Simulation summary

CdCl2-type NiCl₂ (space group R3̄m), free-standing 2D crystal, 3 ML
functional: rev-vdW-DF2
electron affinity (EA): 5.77 eV

BaTaS3 (space group P63/mmc), (10-10) surface, 11.8 Å film
functional: DFT (PBEsol)
workfunction: 3.01 eV

tetragonal Cu₂S, (001) slab, 5.2 Å slab
functional: PBEsol+D3(BJ)
electron affinity (EA): 3.50 eV
measured: Cu2S (P21/c): electron affinity = 4.2 eV (p-type)

Fe₂CoPt (space group Immm), (010) slab, 4.3 Å slab
functional: DFT (PBE)
DOS within ~0.2 eV of EF: 1.023 states/eV per atom
spin polarization P close to the Fermi level: -63.11 %
maximum atom-resolved spin moment: 2.991 μ_B

CeLaTe₆ (space group Amm2), free-standing 2D crystal, 1-layer
functional: PBE+D3(BJ)
maximum atom-resolved spin moment: 0.547 μ_B

WVS₄, free-standing 2D crystal
functional: DFT (PBEsol)
DOS within ~0.4 eV of EF: 0.471 states/eV per atom

Sb₂Se₂Te (space group R3̄m), free-standing 2D crystal, 2 ML
functional: r2SCAN+D4
remark: doubtful: the k-points may have missed a band edge, or a crossing of bands
electron affinity (EA): 4.63 eV

TaW₃S₇Se (space group P3m1)
functional: PBE+D3(BJ)
DOS within ~0.4 eV of EF: 0.190 states/eV per atom

In₄AlN₂Sb₃ (space group R3m), (112̄0) slab, 8.3 Å slab
functional: r2SCAN+D3(BJ)-ATM
remark: doubtful: it includes the strain energy of another functional's geometry
specific surface energy: 0.29 J/m2

Fe₃CoPdNi (space group Amm2)
functional: DFT-LDA
DOS within ~0.2 eV of EF: 0.941 states/eV per atom
spin polarization P close to the Fermi level: -27.52 %
maximum atom-resolved spin moment: 2.648 μ_B

WMo₂Si₆ (space group C222), (001) slab, 13.2 Å slab
functional: DFT-LDA
remark: doubtful: it includes the strain energy of another functional's geometry
specific surface energy: 2.28 J/m2

2H delafossite CuInO₂, neutral V_In center, calculated in a cell of 32 atoms
functional: PBE+D3
net μ_spin per cell: 3.061 μ_B
maximum atom-resolved spin moment: 0.255 μ_B